Formula, Space group, System, Method, Remark, Result
"indium gallium oxide (amorphous, 1 In per 2 Ga)", -, "O atom (bonded to 1 In and 2 Ga at 1.94 to 2.19 Å), defect-free, quenched sample 3", HSE06 on r²SCAN geometries, such values missed their lab check; a learned potential made the glass, ¹⁷O quadrupolar coupling constant C_Q 3.10 MHz
N(CH3)2 adsorbed on Al-terminated Al3Ti(110) precovered with 11.4 C per nm², -, 1.4 nm² cell, rev-vdW-DF2, this method missed its lab check on clean surfaces; the surface itself rearranges; an adsorbed state may be short-lived; may include a further rebuilding of the surface, "formation energy (gas-phase references: CH4, NH3, H2) -0.38 eV; ΔΔE_ads vs. clean surface (positive = weaker binding) -1.14 eV"
tetragonal (P42/nmc) HfO2 with La on 9.38% of the cation sites and V on 9.38% of the cation sites, -, "stress-free, one quasi-random Hf26La3V3O64 cell", hybrid DFT (HSE06), "not checked against measurements; the tetragonal cell is distorted, and is tetragonal only on average", ε∞ (mean) 4.50
"hydroxylated α-Al2O3(1-102), with 4.1 terminal OH and 4.1 bridging OH per nm², after adsorbing 6.6 HF per nm²", -, "removal of one surface atom as H2O(g), 1.22 nm² cell", r²SCAN+rVV10, "not checked against measurements; a rebuilt layer, which a real surface needn't reach; an upper bound; the starting surface has a lower form", "energy required for removal at the least strongly held site found, any ligands being taken from the surface 0.80 eV"
a Si dangling bond (backed by two C and one O) near the interface of SiO2 on 3C-SiC(001), -, "0.8 Å into the 3C-SiC from interface 1, total charge 0, reaction: Si• + H2 → Si-H + H", HSE06 + transition-state theory with a kT/h prefactor, one path at one site in one model; may include a change elsewhere in the stack; the reactants have a lower arrangement; this method missed its lab check, "order of magnitude, log10(k/s⁻¹), of the forward rate with zero-point vibrational energy correction at 125 °C 6.0; order of magnitude, log10(k/s⁻¹), of the forward rate with zero-point vibrational energy correction at 400 °C 9.1"
amorphous In-Zn oxide (In:Zn = 1:1), -, "O atom (bonded to 4 In; 3.34 Å from the defect) at an O vacancy with one H 2.3 Å away (charge -1; as H on metal; the missing O was bonded to 1 In and 3 Zn; the metals nearest to the vacant site are In at 1.5 Å, Zn at 1.7 Å, Zn at 1.9 Å, Zn at 2.4 Å and Zn at 3.4 Å)", HSE06 on r²SCAN geometries, "such values missed their lab check; a learned potential made the glass; it may ionize in a larger cell; metals trap two of the electrons, and in HSE06 such forms are almost never as stable as charge +1", ¹⁷O quadrupolar coupling constant C_Q -2.20 MHz
"sphalerite-structure GaN:(Mg,W) with 6.25 at.% Mg and 2.08 at.% W relative to all cations", -, "stress-free, one quasi-random Ga44Mg3WN48 cell", r²SCAN+rVV10, -, "Q_Bader(Ga), mean 1.65 e; Q_Bader(Mg), mean 1.69 e; Q_Bader(W), mean 2.47 e; Q_Bader(N), mean -1.67 e"
a-La2O3/a-SiO2 interface with a nearby oxygen vacancy, -, "0.1 Å into the amorphous SiO2 from interface 2, at a site bonded to 2 La + 1 Si", hybrid DFT (HSE06), one site in one model; a nearby site is lower; a lower state of another sort isn't counted; includes a wider rearrangement of the stack; not converged with the cell's size; this method missed its lab check, +2/0 trap level above the valence band edge of amorphous La2O3 3.15 eV; (+2/0) charge transition level below the CBM of amorphous La2O3 1.57 eV; +2/0 trap level above the valence band edge of amorphous SiO2 5.32 eV; (+2/0) charge transition level below the CBM of amorphous SiO2 2.15 eV
single As vacancy near where Al2O3 meets the In-terminated (001) face of InAs, -, "2.0 Å into the InAs from interface 1, the upper cation-terminated (001) face of InAs against Al2O3, at a site bonded to 4 In", hybrid DFT (HSE06), one site in one model; a metastable level; a nearby site is lower; a lower state of another sort isn't counted; includes a wider rearrangement of the stack; the defect moves or rebonds away from this site; not converged with the cell's size; this method missed its lab check, +2/+1 trap level above the InAs valence band edge 0.03 eV; distance below the InAs CBM of the Fermi level at which charge states +2 and +1 have equal formation energy 0.22 eV; +2/+1 trap level above the valence band edge of amorphous Al2O3 2.37 eV; (+2/+1) charge transition level below the CBM of amorphous Al2O3 3.07 eV
monoclinic (P21/c) HfO2 with Mg on 3.12% of the cation sites and compensating vacancies on 1.56% of the O sites, -, "clamped to the polar phase's (001) plane at +2% biaxial strain, in its own lowest orientation, one quasi-random Hf31MgO63 cell", r²SCAN+rVV10, not checked against measurements, relative energy (polar Pca2_1 film = 0) -77.5 meV per formula unit
Ge(001) 2×1 surface without co-adsorbates, -, "reaction H* + H* → H2(g) (recombinative desorption) at facing atoms of two dimer rows (Ge-H and Ge-H), 2.56 nm² cell", transition-state theory on rev-vdW-DF2//r²SCAN+rVV10, r2SCAN+rVV10 missed its lab check on barriers, log10 of the rate constant in s⁻¹ at 300 °C 1.4; log10 of the rate constant in s⁻¹ at 400 °C 3.3; log10 of the rate constant in s⁻¹ at 500 °C 4.6
the gas-phase ion-pair formation e⁻ + Pt(MeCp)HMe2 → Pt(MeCp)Me2⁺ + H⁻ + e⁻, -, -, ωB97M-V//ωB97X-D3(BJ), not checked against measurements, minimum energy thermochemically required for the reaction at 0 K 8.82 eV
the aqueous cleavage of the Si-O bond of Si(OH)3-OSi(NH2)3 (a cluster model of silicon oxynitride) by HF2⁻, -, "3 further explicit waters, etchant at 1 mol/L, associative path", ωB97M-V/SMD//B3LYP-D4, this method missed its lab check; the change with temperature is unreliable, ΔG‡ at 80 °C (maximum rise in G from the reactants or any prior minimum) 42.4 kJ mol⁻¹; common logarithm of the transition-state theory (TST) rate per bond per second in 1 molar etchant at 80 °C 6.6
CuAu-ordered Ga0.5Al0.5As, P-4m2, "Ir on the Ga site (Ir_Ga), an ordered alloy, in the growth that favours it most, with chemical potentials relative to the elements of -1.11 eV for Ir and -0.62 eV for Ga", r²SCAN with HSE06 band edges, not checked against measurements, energy of formation for net charge +2 with the electron chemical potential at the VBM 2.14 eV; energy of formation for net charge +1 with the electron chemical potential at the VBM 2.42 eV; energy of formation for net charge 0 with the electron chemical potential at the VBM 3.10 eV; energy of formation for net charge -1 with the electron chemical potential at the VBM 4.18 eV; energy of formation for net charge -2 with the electron chemical potential at the VBM 6.05 eV; energy of formation for net charge -3 with the electron chemical potential at the VBM 8.43 eV
Mg3CdTe4, P-43m, "Hf on Mg's site, an ordered alloy", hybrid DFT (HSE06), -, "nearest-neighbour distance dNN of Hf (neighbour: Te), charge +2 2.74 Å; off-centre displacement of the Hf atom at charge +2 0.01 Å; nearest-neighbour distance dNN of Hf (neighbour: Te), charge 0 2.82 Å; off-centre displacement of the Hf atom at charge 0 0.00 Å; nearest-neighbour distance dNN of Hf (neighbour: Te), charge -1 2.80 Å; off-centre displacement of the Hf atom at charge -1 0.41 Å"
"hexafluorobutadiene adsorbed on bare TiN(111), ending in Ti", -, "coverage 1.08 per nm², intact", vdW-DF2, "at best metastable, as a reacted form is lower in r2SCAN+rVV10", shortest F-Ti bond length between adsorbate and surface 2.38 Å
clean m-ZrO2(-111), -, "ligand transfer O* + COCl2 → O-COCl* + Cl*, which hands Cl to a top Zr atom (originally bonded to 6 O), 1.33 nm² cell", rev-vdW-DF2//r²SCAN+rVV10, not checked against measurements; a lower path may exist, barrier height measured from the adsorbed state 0.18 eV; ETS − E_separated reactants -0.52 eV; activation barrier in the reverse direction 1.98 eV; largest cumulative energy rise between any state and a later one on the reaction pathway 0.18 eV
amorphous In2O3 (a-In2O3), -, "O atom (bonded to 3 In at 2.02 to 2.12 Å), defect-free, quenched sample 7", HSE06 on r²SCAN geometries, such values missed their lab check; a learned potential made the glass, ¹⁷O quadrupolar coupling constant C_Q 5.63 MHz
HfZrO4, Pc, "Y on Zr's site next to interstitial H, polar orthorhombic phase, Hf and Zr in alternate (001) planes, charge -1, spin 1/2, about C1 symmetry, nucleus: Zr with 7 O at 2.04 to 2.31 Å, 3.55 Å from the atom with the most spin", r²SCAN on HSE06 geometries, not checked against measurements; this charge is never the stable one, CQ(⁹¹Zr) 21.3 MHz
polar orthorhombic (Pca21) HfO2 with Mg on 3.12% of the cation sites and Nb on 6.25% of the cation sites, -, "stress-free, one quasi-random Hf29Nb2MgO64 cell, uniform polarization reversal with the polar and spacer layers swapping roles", DFT (r2SCAN), the same calculation in r2SCAN+rVV10 missed its lab check; another path to the same state is lower; real films switch at far lower fields, "intrinsic coercive field for forward switching, from the steepest slope of the energy path 16.6 MV/cm; intrinsic coercive field for backward switching, from the steepest slope of the energy path 19.9 MV/cm"
zinc-blende GaP, F-43m, "Cd on Ga's site next to Zn on Ga's site, in its lowest form at each charge", DD-r²SCAN, not checked against measurements, "lowest principal value of the force dipole tensor at defect charge q = -1, Fermi level at the top of the valence band (positive when it dilates the crystal) -0.2 eV; P2 (principal elastic dipole components ordered P1 ≤ P2 ≤ P3, positive = expansive), q = -1, EF = E_VBM 6.8 eV; P1 in the -1 charge state for EF = Ev (elastic dipole principal values ordered P1 ≥ P2 ≥ P3, positive for dilatation of the crystal) 7.3 eV"
gas-phase oxidative addition of HBr to Rh(CH2CHCH2)(CO) to form RhH(CH2CHCH2)Br(CO), -, -, PW6B95-D3(BJ)//ωB97X-D3(BJ), the same calculation in ωB97M-V missed its lab check on transition metals' reaction enthalpies, 298 K reaction enthalpy -117.7 kJ mol⁻¹
silicon, -, "C–Te defect pair (C_i–Te_Si), net spin 1 μB at charge +1 and 0 μB at charge 0", HISS + one-dimensional multiphonon theory with HSE06 coupling, "other routes probably dominate; such values missed their lab check badly, and real capture can be far faster", "direct NMP electron capture cross section, 300 K, charge state +1 9e-19 cm²"
β-gallia, C2/m, "Pd on the Ga site (Pd_Ga), charge -1, spin 1, on the Ga site with 6 O at a mean 2.00 Å, about Cs symmetry, nucleus: Ga with 6 O at 1.89 to 2.09 Å, 3.06 Å from the atom with the most spin, mean of 2 alike", hybrid DFT (HSE06), the isotropic part lacks core polarization, ⁶⁹Ga principal hyperfine coupling constant (smallest in magnitude) -10.6 MHz; middle principal value of A(⁶⁹Ga) by magnitude -11.2 MHz; largest-magnitude principal value of the ⁶⁹Ga hyperfine tensor -11.9 MHz
Nb interstitial in a-Ru50Zr50, -, "relaxed from the largest voids, mean over sites", DFT (r2SCAN), this method missed its lab check; a learned potential made the glass; some hops end in hardly any well; single hops understate the barrier to diffusion, minimum single-hop barrier 1.29 eV
gaseous As(SiH3)2, -, name: bis(silyl)arsenic, binary-encounter-Bethe (BEB) theory on Hartree-Fock orbitals with an ωB97M-V threshold, this method missed its lab check, peak electron-impact total ionization cross section (TICS) 13.0 Å²
gallium(III) nitride, -, "P–P defect pair (P_N–P_N), charge +1, spin 1/2, about Cs symmetry, nucleus: Ga with 3 N at 1.92 to 1.93 Å and 1 P at 2.24 Å, 2.24 Å from the atom with the most spin, mean of 2 alike", DD-PBE0 on HSE06 geometries, this charge is never the stable one, e²qQ/h for ⁶⁹Ga 14.6 MHz; spin density integrated over the atom's Voronoi cell 0.000 electrons
"S-doped AlN (P63mc, 2.78% of N sites substituted, 1.3×10²¹ cm⁻³)", -, "periodic array of neutral dopants, at the undoped r2SCAN lattice, site symmetry m, no spin-orbit coupling", HSE06 on r²SCAN geometries, not checked against measurements, impurity scattering potential for electrons (rms matrix element times cell volume) at q = 0.63 Å⁻¹ and 0.80 eV from the conduction band edge 34 eV Å³
C, Fd-3m, "interstitial C next to interstitial C, charge 0, C1 symmetry, further mode above the host's phonon bands: the 4th highest of 8 calculated, largest on a C with 4 C as neighbours", DFT (r2SCAN), "the defect has a further local mode, which wasn't calculated", ω_harm 1447 cm⁻¹
RuTi, Pm-3m, "Cr migration by the vacancy mechanism, on Ti's site, paired with a vacancy of Ti, rich limits set by the pure elements or spontaneous vacancies, ignoring other compounds", optB86b-vdW on r²SCAN geometries, the same calculation in r2SCAN missed its lab check; an upper bound; diffusion in real samples may be far faster, diffusion activation energy at the equilibrium vacancy concentration under Ru-rich conditions 4.47 eV; diffusion activation energy at the equilibrium vacancy concentration under Ti-rich conditions 6.00 eV
"Ti-doped Si3Ge (P-4m2, 6.25% of Ge sites substituted, 7.5×10²⁰ cm⁻³)", -, "ordered alloy, periodic array of neutral dopants, at the undoped r2SCAN lattice, no spin-orbit coupling", LAK on r²SCAN geometries, not checked against measurements; the conduction band edge is ill-defined, change in energy on doping of the lowest level arising from the conduction band edge splitting -0.202 eV; spectral weight carried by the lowest level arising from the conduction-band-edge splitting 39 %; ΔE of the second-lowest split CBM level (doped minus undoped) 0.254 eV; spectral weight of the second-lowest level of the split conduction band edge 47 %
monoclinic hafnium dioxide, -, "W–S defect pair (W_Hf–S_O), charge +2, on the O site with 3 Hf at 2.04 to 2.14 Å", DFT (r2SCAN), -, "O Bader charge averaged over 2 atoms located 2.1 Å from the center of the defect -1.26 e; net Bader charge of one oxygen atom located 2.2 Å from the center of the defect, for the lower-valued of 2 kinds of site there -1.27 e; Bader charge of one O atom 2.2 Å from the defect center (higher value of the 2 types at that distance) -1.15 e; Bader atomic charge at a single O site (distance to defect centre: 2.8 Å) -1.24 e; Hf Bader charge averaged over 2 atoms located 3.0 Å from the center of the defect 2.62 e; Bader atomic charge at a single O site (distance to defect centre: 3.0 Å) -1.25 e"